| Compound | Space group | Case | measured | Theory | Result |
|---|---|---|---|---|---|
| K₅As₄ (potassium arsenide) | I4/m | - | K5As4 (C2/m): formation enthalpy = -452.7 kJ/mol (298 K) | a learned potential, on a structure that the potential relaxed and DFT didn't | equilibrium volume V0 from ML force field relaxation only (no DFT relaxation) 36.55 Å3/atom; formation energy from a machine-learning potential on its own relaxed structure without DFT relaxation -0.316 eV per atom; MLIP energy above competing phases (MLIP-relaxed structure, no DFT relaxation) 189 meV per atom |
| intermetallic Ni₂PtCu₂Al₅ | R3̄m | - | - | DFT-r2SCAN | H adsorption energy (r2SCAN) -0.31 eV; r²SCAN adsorption energy of CH₃ 0.76 eV; difference in adsorption energy (H minus CH₃) at the r2SCAN level -1.07 eV |
| Zr₄Pb₃C₂ (zirconium lead carbide) | P3m1 | - | - | DFT-r2SCAN | incompressibility 105 GPa |
| MgMo₂O₆ (magnesium molybdenum oxide) | P4₂/mnm | (110)-oriented surface | - | r²SCAN+rVV10 | vacuum work function 5.13 eV |
| FeIrAl2 | Fm-3m | - | - | DFT-r2SCAN | ρ_calc 9.87 g/cm^3; crystal binding energy relative to isolated atoms 5.38 eV per atom; N(EF) 0.572 per eV per atom |
| SrSc₃₄O₆N₂₉ | I4/m | - | - | DFT-r2SCAN | theoretical E_gap 0.00 eV |
| InVO₄ (indium vanadium oxide) | P1̄ | - | InVO4 (phase not stated): density = 4.61 g/cm³ (crystalline phase) | DFT-r2SCAN | ρ_calc 5.61 g/cm^3; crystal binding energy relative to isolated atoms 5.30 eV per atom |
| Hf11Au6N6 | Pmmn | - | - | DFT-r2SCAN | modulus of elasticity in tension 233 GPa |
| Ca₃GeO | R3̄m | - | - | DFT-HSE06 | E_form -1.57 eV per atom |
| SrAuO₂ (strontium gold oxide) | C2/m | - | - | DFT-r2SCAN | energy of the self-trapped hole level above the valence band maximum 0.48 eV; EST(h⁺) 0.08 eV |
| LiY8Cu3P4O8 | P63mc | - | - | DFT-r2SCAN | ρ_calc 5.25 g/cm^3; energy relative to competing phases 37 meV per atom; crystal binding energy relative to isolated atoms 6.05 eV per atom |
| HgMo3Te3 | P63/m | - | - | BEEF-vdW | net magnetization 0.00 μB per atom |